1. Fe3Pd6Al (space group P21/m): r²SCAN plasma energy 4.20 eV, root-mean-square Fermi velocity 4.71 ×10⁵ m/s, λ × ρ0 17.1 ×10⁻¹⁶ Ω m², minimum unscreened plasma frequency 3.47 eV, maximum plasma frequency 4.59 eV, ρλ product along the best axis 14.3 ×10⁻¹⁶ Ω m²
2. BaAl5 (space group P6/mmm): r²SCAN plasma energy 5.79 eV, root-mean-square Fermi velocity 8.02 ×10⁵ m/s, λ × ρ0 13.1 ×10⁻¹⁶ Ω m², minimum unscreened plasma frequency 5.23 eV, maximum plasma frequency 6.77 eV, ρλ product along the best axis 10.6 ×10⁻¹⁶ Ω m²